Bi2Ru in #58 was studied in rVV10, where its N(E) within ~0.2 eV of EF equals 0.251 states/eV per atom. C2Ge2HfSi3 in #156 was studied in rVV10, where its N(E) within ~0.2 eV of EF equals 0.319 states/eV per atom. Au2Li in #164 (+3.6% biaxial strain in the (0001) plane, other dimensions held) was studied in SevenNet-l3i5 (machine-learned potential) (remark: without LO-TO splitting), where its top zone-centre optical mode equals 371 cm⁻¹. Within EAM (force field), CoAg in P-3m1 is found to have a V/N of 14.3 Å³/atom.